Simulation summary

* Gd-Ta co-doped m-ZrO<sub>2</sub> (P21/c), 12.5 cat% Gd and 12.5 cat% Ta, stress-free, one quasi-random Zr24Gd4Ta4O64 cell: HSE06 on r²SCAN+rVV10 geometries (remark: not checked against measurements; 4f levels left out) calculated electronic band gap (counting any defect levels) 4.99 eV
* perovskite SrTiO3 with 1 Ca for Sr in 8 formula units, stress-free, space group P1: HSE06 on r²SCAN+rVV10 geometries (remark: not checked against measurements) calculated electronic band gap 3.55 eV